Calculated properties

formula; system; functional; remark; thermodynamic transition level ε(+2/+1) relative to the 4H-SiC valence band maximum [eV]
interface-adjacent O vacancy in the SiO₂/4H-SiC(11̄00) heterostructure; distance to interface 1 = 2.0 Å, in a-SiO₂, Si coordination number 2; HISS; "one site in one model; a metastable level in HSE06; the same calculation in HSE06 missed its lab check"; 0.17